Simulation summary

Calculations on SbAs3O4F4 (space group P1, #1) with WC (remark: doubtful: it includes the strain energy of another functional's geometry) yield a mixing energy relative to AsOF and SbOF in the P21 structure of 13.05 meV per atom.